When the step from cyclo[C(CH2CH2)CHCHCHCHCH]* and O* (initial state) to cyclo[C(CHCH2)CHCHCHCHCH]* and OH* (final state) on the Ru(10-15) facet is calculated with r2SCAN+rVV10//rev-vdW-DF2 (remark: the same calculation in rev-vdW-DF2 missed its lab check; a lower path, on which other bonds change too, may exist), the barrier height from the separately adsorbed reactants is 1.55 eV.
When the elementary step CH2* + O* → CH* + OH* on Mo(110) is calculated with RPBE//rev-vdW-DF2, the barrier height from the separately adsorbed reactants is 1.16 eV.
We ran rev-vdW-DF2 on the reaction Ir(acac)(CO)2* + O* → Ir(CH3C(O)CC(CH3)O)(CO)2* + OH* on Ir(111) (acac: acetylacetonate) (remark: this method missed its lab check) and found that its barrier height from the separately adsorbed reactants is 1.55 eV.
When the reaction hfac* + O* → CF3C(O)CC(CF3)O* + OH* on Rh(211) (hfac: hexafluoroacetylacetonate) is calculated with optB88-vdW//rev-vdW-DF2 (remark: the same calculation in rev-vdW-DF2 missed its lab check; the barrier may be too low, as DFT didn't follow the whole path), the barrier height from the separately adsorbed reactants is 1.37 eV.
When the reaction C2H5* + O* → CH3CH* + OH* on Cu(111) is calculated with RPBE//rev-vdW-DF2, the barrier height from the separately adsorbed reactants is 1.14 eV.
We ran optB88-vdW//rev-vdW-DF2 on the reaction Ti(CH3CH(CH2)CH3)(N(CH3)2)2Cl* + H* → Ti(N(CH3)2)2Cl* + CH3CH(CH3)CH3* on Al-terminated γ-TiAl(110) (remark: the same calculation in rev-vdW-DF2 missed its lab check) and found that its barrier height from the separately adsorbed reactants is 0.91 eV.